Computed values

Task: estimate the PET-OMAD-S+D3(BJ) (machine-learned potential) result for TiSn2S6 [C2/m] (remark: without LO-TO splitting).
Answer: maximum zone-center phonon frequency (no LO-TO splitting) 356 1/cm